transition-state theory on ωB97M-V//r2SCAN+rVV10 gives the reaction CHO2* + H2 → HCOOH + H* at a full inhibitor layer of HCOOH (bound by HCOOH + NH2* → CHO2* + NH3; 4.3 per nm²) on a-Si$_{3}$N$_{4}$ with an areal density of 4.3 per nm² for NH$_{2}$ and 4.3 per nm² for NH (at a gas pressure of 10 Pa, in a 1.16 nm² simulation cell) (remark: r2SCAN+rVV10 missed its lab check on layers' densities and losses; its edge-sharing tetrahedra may be unusually reactive; one patch of a glass that a learned potential made; the loss may only thin the layer; the slab has a lower form) a log10 of the net rate per site in s⁻¹ at 150 °C, ignoring competing reactions of -23.3, a log10 of the net rate per site in s⁻¹ at 250 °C, ignoring competing reactions of -18.4, a log10 of the net rate per site in s⁻¹ at 350 °C, ignoring competing reactions of -15.0 and a log10 of the net rate per site in s⁻¹ at 450 °C, ignoring competing reactions of -12.6.
transition-state theory on rev-vdW-DF2//r2SCAN+rVV10 gives the reaction [C6H6N]* + Ru(EtCp)2 → EtCp* + [C6H6N]Ru(EtCp) (Ru(EtCp)2 = bis(ethylcyclopentadienyl)ruthenium) at a full inhibitor layer of aniline (bound by aniline + OH* → C6H6N* + H2O; 4.5 per nm²) on a-Al$_{2}$O$_{3}$ with a surface OH coverage of 7.2 per nm² (at a gas pressure of 10 Pa, in a 1.11 nm² simulation cell) (remark: not checked against measurements; a surface atom is drawn up, over an unknown barrier; an inhibitor lifts off the surface, over an unknown barrier; from a constrained structure, not a true saddle; one patch of a glass that a learned potential made; the final products' energy is unknown; the slab has a lower form; with estimated vibrations) a log10 of the net rate per site in s⁻¹ at 150 °C, ignoring competing reactions of -64.1, a log10 of the net rate per site in s⁻¹ at 250 °C, ignoring competing reactions of -52.3 and a log10 of the net rate per site in s⁻¹ at 350 °C, ignoring competing reactions of -44.3.
transition-state theory on HSE06-D3(BJ)//r2SCAN+rVV10 predicts that the reaction SiH4 → SiH3* + H* (opening one of the surface's Si-O bonds) on SiO$_{2}$ (amorphous, dried, strained exposed Si, 1.4 free OH/nm²) (at a gas pressure of 10 Pa, in a 1.45 nm² simulation cell) (remark: r2SCAN+rVV10 missed its lab check on sticking probabilities; one patch of a glass that a learned potential made; the product can fall back, so it assumes a further step that takes 1 s; the slab has a lower form) has a log10 of the net rate per site in s⁻¹ at 150 °C, ignoring competing reactions of 0.5, a log10 of the net rate per site in s⁻¹ at 250 °C, ignoring competing reactions of 0.7, a log10 of the net rate per site in s⁻¹ at 350 °C, ignoring competing reactions of -0.2 and a log10 of the net rate per site in s⁻¹ at 450 °C, ignoring competing reactions of -1.8.
transition-state theory on optB88-vdW//r2SCAN+rVV10 gives the reaction [C4H9S]* + HfCp(NMe2)3 → NMe2* + [C4H9S]Hf(C5H5)(NMe2)2 (HfCp(NMe2)3 = (cyclopentadienyl)tris(dimethylamido)hafnium) at a full inhibitor layer of butanethiol (bound by BuSH → C4H9S* + ½ H2; 6.1 per nm²), less one molecule per cell, on bare Cu(111) slab (at a gas pressure of 10 Pa, in a 1.48 nm² simulation cell) (remark: not checked against measurements; a surface atom is drawn up, over an unknown barrier; an inhibitor lifts off the surface, over an unknown barrier; from a constrained structure, not a true saddle; the final products' energy is unknown; with estimated vibrations) a log10 of the net rate per site in s⁻¹ at 150 °C, ignoring competing reactions of -25.7, a log10 of the net rate per site in s⁻¹ at 250 °C, ignoring competing reactions of -21.3 and a log10 of the net rate per site in s⁻¹ at 350 °C, ignoring competing reactions of -18.2.
transition-state theory on r2SCAN+rVV10 predicts that the reaction Ru(EtCp)2 → C14H17Ru* + H* (by C-H scission; Ru(EtCp)2 = bis(ethylcyclopentadienyl)ruthenium) at a full inhibitor layer of benzenethiol (bound by PhSH → C6H5* + S* + ½ H2; 1.9 per nm²), less one molecule per cell, on bare Ru(0001) slab (at a gas pressure of 10 Pa, in a 1.57 nm² simulation cell) (remark: not checked against measurements; an unconfirmed saddle; assumes that the H is carried off; no path to this product was searched; the inhibitors move aside, over an unknown barrier; with estimated vibrations) has a log10 of the net rate per site in s⁻¹ at 150 °C, ignoring competing reactions of -0.9, a log10 of the net rate per site in s⁻¹ at 250 °C, ignoring competing reactions of 1.7 and a log10 of the net rate per site in s⁻¹ at 350 °C, ignoring competing reactions of 3.4.
transition-state theory on rev-vdW-DF2//r2SCAN+rVV10 predicts that the reaction HfCl4 → HfCl3* + Cl* at a full inhibitor layer of hexanethiol (bound by HexSH → C6H13S* + ½ H2; 6.1 per nm²), less one molecule per cell, on bare W(110) slab (at a gas pressure of 10 Pa, in a 1.48 nm² simulation cell) (remark: not checked against measurements; from a constrained structure, not a true saddle; the inhibitors move aside, over an unknown barrier; the reference layer relaxed to a lower form; the top may be a constrained point on the way into the layer; with estimated vibrations) has a log10 of the net rate per site in s⁻¹ at 150 °C, ignoring competing reactions of -17.3, a log10 of the net rate per site in s⁻¹ at 250 °C, ignoring competing reactions of -14.1 and a log10 of the net rate per site in s⁻¹ at 350 °C, ignoring competing reactions of -11.9.
transition-state theory on r2SCAN+rVV10 gives the reaction Mo(PhEt)2 → Mo(PhEt)* + PhEt* (Mo(PhEt)2 = bis(ethylbenzene)molybdenum) at a full inhibitor layer of bis(dimethylamino)dimethylsilane (bound by SiMe2(NMe2)2 → SiC4H12N* + C2H6N*; 1.1 per nm²) on bare (100) face of TiN (at a gas pressure of 10 Pa, in a 1.78 nm² simulation cell) (remark: not checked against measurements; a structure isn't fully relaxed; from a constrained structure, not a true saddle; the final products' energy is unknown; with estimated vibrations) a log10 of the net rate per site in s⁻¹ at 150 °C, ignoring competing reactions of -45.7, a log10 of the net rate per site in s⁻¹ at 250 °C, ignoring competing reactions of -37.3 and a log10 of the net rate per site in s⁻¹ at 350 °C, ignoring competing reactions of -31.6.
transition-state theory on r2SCAN+rVV10 gives the reaction O-H* + MoO2Cl2 → O-MoOCl2(OH)* on amorphous WO$_{3}$ with 4.1 OH/nm² (model of the native oxide on W) (at a gas pressure of 10 Pa, in a 1.46 nm² simulation cell) (remark: this method missed its lab check on sticking probabilities; one patch of a glass that a learned potential made; the product can fall back, so it assumes a further step that takes 1 s; with estimated vibrations) a log10 of the net rate per site in s⁻¹ at 150 °C, ignoring competing reactions of -3.6, a log10 of the net rate per site in s⁻¹ at 250 °C, ignoring competing reactions of -5.6, a log10 of the net rate per site in s⁻¹ at 350 °C, ignoring competing reactions of -6.9 and a log10 of the net rate per site in s⁻¹ at 450 °C, ignoring competing reactions of -7.9.